galena (PbS) (space group Fm-3m), substitutional germanium on the sulfur site / r2SCAN+rVV10 with HSE06 band edges (remark: a lower state may be missing; a further charge may be stable; this method missed its lab check) / lower end of the stable charge-state range: -2 e
trigonal YOF, palladium in an interstitial position / HSE06 (remark: a further charge may be stable; a lower state may be missing; this method missed its lab check) / lower end of the stable charge-state range: -2 e
alpha-Ga2O3 (space group R-3c), substitutional lithium on the gallium site / r2SCAN with HSE06 band edges (remark: a further charge may be stable) / lower end of the stable charge-state range: -2 e
cubic MgZn7Se8 (space group F-43m), tantalum in an interstitial position, an ordered alloy / r2SCAN with HSE06 band edges (remark: a lower state may be missing; a further charge may be stable) / lower end of the stable charge-state range: 0.00 e
Al8SbAs7 (space group F-43m), interstitial Cr, an ordered alloy / HSE06 (remark: a lower state may be missing; a further charge may be stable; this method missed its lab check) / lower end of the stable charge-state range: 0.00 e
InAl3P4 (space group P-43m), interstitial Pt, an ordered alloy / HSE06 (remark: a lower state may be missing; this method missed its lab check) / lower end of the stable charge-state range: 0.00 e
Al7BN8 (space group Cm), interstitial Mo, an ordered alloy / HSE06 (remark: a lower state may be missing; a charge may not be stable; the carriers may be the host's own; this method missed its lab check) / lower end of the stable charge-state range: -3 e
tetragonal GaAlSb2 (space group P-4m2), silver in an interstitial position, an ordered alloy / DD-RSH-CAM (remark: a lower state may be missing; the guest may have taken a host atom's site; a further charge may be stable; this method missed its lab check) / lower end of the stable charge-state range: -1 e
cubic ZnTe (space group F-43m), platinum in an interstitial position / r2SCAN+rVV10 with HSE06 band edges (remark: a lower state may be missing; a charge may not be stable) / lower end of the stable charge-state range: -2 e
zinc blende ZnS (space group F-43m), substitutional iridium on the zinc site / DD-RSH-CAM (remark: a charge may not be stable) / lower end of the stable charge-state range: -2 e
rhombohedral BaTiO3 (space group R3m), Au on Ba's site / r2SCAN with HSE06 band edges (remark: this method missed its lab check) / lower end of the stable charge-state range: -1 e
C-type Sc2O3, substitutional tantalum on the scandium site, on the 24d site with 6 O neighbours at a mean 2.12 Å / r2SCAN with HSE06 band edges (remark: a charge may not be stable) / lower end of the stable charge-state range: -3 e
FeSi-type RuSi (space group P213), interstitial Au / HSE06 (remark: a lower state may be missing; a further charge may be stable; this method missed its lab check) / lower end of the stable charge-state range: -1 e
ferroelectric LiNbO3 (space group R3c), Pd on Nb's site / DD-RSH-CAM (remark: a further charge may be stable) / lower end of the stable charge-state range: -4 e
rock salt PbSe, ruthenium in an interstitial position / r2SCAN+rVV10 with HSE06 band edges (remark: a lower state may be missing; this method missed its lab check) / lower end of the stable charge-state range: 0.00 e
monoclinic ScAl7N8 (space group Cm), tantalum in an interstitial position, an ordered alloy / HSE06 (remark: a lower state may be missing; a charge may not be stable; a further charge may be stable; this method missed its lab check) / lower end of the stable charge-state range: -3 e
Si2CN4 (space group Aea2), Nb on Si's site / DD-RSH-CAM (remark: a further charge may be stable; the carriers may be the host's own; a charge may not be stable; this method missed its lab check) / lower end of the stable charge-state range: -3 e
rhombohedral Bi2Te3, substitutional tungsten on the bismuth site / r2SCAN+rVV10 with HSE06 band edges (remark: this method missed its lab check) / lower end of the stable charge-state range: 0.00 e
orthorhombic Sb2Se3 (space group Pnma), palladium in an interstitial position / HSE06 (remark: a lower state may be missing; a further charge may be stable; this method missed its lab check) / lower end of the stable charge-state range: -2 e
cubic Mg3CdTe4 (space group P-43m), substitutional arsenic on the cadmium site, an ordered alloy / DD-RSH-CAM (remark: a charge may not be stable; a further charge may be stable) / lower end of the stable charge-state range: -3 e
CdI2-type HfS2, ruthenium in an interstitial position / DD-RSH-CAM (remark: a lower state may be missing; a charge may not be stable; a further charge may be stable; this method missed its lab check) / lower end of the stable charge-state range: -1 e
orthorhombic PbZrO3, ruthenium in an interstitial position / r2SCAN with HSE06 band edges (remark: a lower state may be missing; a charge may not be stable; a further charge may be stable) / lower end of the stable charge-state range: -4 e
alpha-MoTe2, substitutional erbium on the molybdenum site / HSE06 (remark: a charge may not be stable; not checked against measurements) / lower end of the stable charge-state range: -3 e
luzonite-type Ga3AlAs4, substitutional lead on the gallium site, an ordered alloy / HSE06 (remark: a charge may not be stable; this method missed its lab check) / lower end of the stable charge-state range: -1 e